First-principles data

1. bare Ru(0001) slab, surface Ru atom (bonded to 9 Ru, and to C of the adsorbate; 0.1 Å above the adsorbate-free surface's top heavy atom; one of 2 alike) beside the adsorbed product of the step Co(C5H5)(CO)* → Co(C5H5)* + CO* (earlier: CoCp(CO)2 dissociates at its bond to CO), at a coverage of 0.99/nm²: r2SCAN+rVV10 (remark: not fully relaxed in its magnetic state; may be in another magnetic state; the product may have lower forms) shortest bond length Ru-Ru 2.62 Å, longest bond length Ru-Ru 2.76 Å, bond length Ru-C (to the adsorbate) 1.86 Å